According to HSE06 at r2SCAN's lattice, Hf on Ga's site next to interstitial O in beta-Ga2O3 [C2/m] (charge +1, at a 6-fold site of Ga and a 3-fold site of O, C1 symmetry) has a bond length r(O–O) in the defect center of 1.474 angstrom.

According to HSE06 at r2SCAN's lattice, the complex formed by Ti replacing Hf and an O self-interstitial (Ti_{Hf}–O_{i}) in m-hafnium oxide (charge +1, C1 symmetry) has a bond length r(O–O) in the defect center of 1.341 angstrom.

According to r2SCAN+rVV10, an O atom (in C3H9O4Si; bonded to O and C) of the adsorbed product of the step O-SiHMe(OEt)* + O3 → O-SiH(OEt)(OOOMe)* (earlier: SiHMe(OEt)2 binds at O-H and loses OEt as EtOH) on (101)-oriented α-cristobalite SiO2 with a single-silanol surface concentration of 4.9 × 10¹⁴ cm⁻² (coverage 0.61 per nm²) (remark: the product may have lower forms) has an O–O bond length of 1.40 angstrom, an O–C bond length of 1.43 angstrom and a height z (z = 0 at the top heavy atom of the adsorbate-free surface) of 1.1 angstrom.

According to HSE06 at r2SCAN's lattice, the complex formed by O replacing F and O replacing F (O_{F}–O_{F}) in fluorite calcium fluoride (charge +2, Cs but nearly C2v symmetry) has a bond length r(O–O) in the defect center of 1.200 angstrom.